First-principles data

Within r2SCAN+rVV10, Cl adsorbed on clean Ir(111), coverage 7.9 nm⁻² (0.76 nm² cell) (remark: from a provisional projection) is found to have an avg. Cl-Ir ICOHP (fcc hollow, added Cl bonded to 3 Ir) of -1.98 eV and a mean ICOBI per Cl–Ir bond for Cl adsorbed in an fcc hollow and coordinated to 3 Ir of 0.29.